compound; symmetry; functional; bulk modulus B [GPa]
Co1 Fe2 Pt1; Pmmm, No. 47; SevenNet-0 (machine-learned potential); 147